When the reaction [C4H7O2]* + Hf(NMe2)4 → NMe2* + [C4H7O2]Hf(NMe2)3* (Hf(NMe2)4 = tetrakis(dimethylamido)hafnium) at a full inhibitor layer of butanoic acid (bound by nPrCOOH + OH* → C4H7O2* + H2O; 5.0 per nm²), less one molecule per cell, on a-HfO2 (6.7 OH/nm²) (cell footprint 1.19 nm²) is calculated with r2SCAN+rVV10 (remark: not checked against measurements; a higher saddle may lie on the way; from a constrained structure, not a true saddle; one patch of a glass that a learned potential made), the energy of the transition state with respect to the separated reactants is 2.20 eV and the activation energy from the adsorbed state is 3.06 eV.